compound & symmetry & case & method & remark & result \\
\hline
C1 Si1 & F-43m, No. 216 & substitutional Pb on the Si site at the (111) extrinsic stacking fault, net charge 0 e & r2SCAN meta-GGA & not checked against measurements & segregation energy at the site closest to the fault plane (negative = bound) 0.047 eV; minimum segregation energy among sites near the fault, negative if attractive -0.049 eV; change in fault energy per 1% of sites, estimated for a dilute random solid solution 2.1 mJ/m² \\
Ru & P6_3/mmc, No. 194 & Ru-site Co at the energy barrier top for 1/3[-12-10] shear on (10-10) & PBEsol on r²SCAN geometries & not checked against measurements; this method finds another magnetic state & segregation energy at the site closest to the fault plane (negative = bound) 0.092 eV; minimum segregation energy among sites near the fault, negative if attractive -0.132 eV \\
In1 N1 & P6_3mc, No. 186 & iron on an indium site at an I2-type (0001) stacking fault, net charge 0 e & r2SCAN meta-GGA & not checked against measurements & segregation energy at the site closest to the fault plane (negative = bound) 0.014 eV; minimum segregation energy among sites near the fault, negative if attractive -0.008 eV; change in fault energy per 1% of sites, estimated for a dilute random solid solution -0.6 mJ/m² \\
Al1 Ru1 & Pm-3m, No. 221 & Zr_Ru at the unstable stacking fault (USF) of the [001](110) slip system & PBEsol on r²SCAN geometries & not checked against measurements; the reference site may not be converged; the straight path's top, though a path that relaxes sideways is lower & segregation energy at the site closest to the fault plane (negative = bound) -0.630 eV \\
Ir & Fm-3m & Ag on Ir's site at the top of the slip by 1/6[11-2] on (111) & r2SCAN meta-GGA & not checked against measurements & segregation energy at the site closest to the fault plane (negative = bound) -0.323 eV; change in fault energy per 1% of sites, estimated for a dilute random solid solution -11.1 mJ/m² \\
Nb & Im-3m, No. 229 & Nb-site Co at the energy barrier top for 1/2[1-11] shear on (110) & r2SCAN meta-GGA & not checked against measurements & segregation energy at the site closest to the fault plane (negative = bound) 0.056 eV; minimum segregation energy among sites near the fault, negative if attractive 0.008 eV; change in fault energy per 1% of sites, estimated for a dilute random solid solution 5.0 mJ/m² \\
GaN & P63mc & Si on Ga's site at the inversion domain boundary of the type IDB* on (10-10), charge +1 & HSE06 on r²SCAN geometries & not checked against measurements & segregation energy at the site closest to the fault plane (negative = bound) -0.026 eV; minimum segregation energy among sites near the fault, negative if attractive -0.180 eV \\
N1 Ti1 & Fm-3m, No. 225 & substitutional Pt on the Ti site at the coherent (111) twin boundary with the mirror plane on the cation layer & PBEsol on r²SCAN geometries & not checked against measurements; the reference site may not be converged; a lower structure may be missing & segregation energy at the site closest to the fault plane (negative = bound) -0.955 eV \\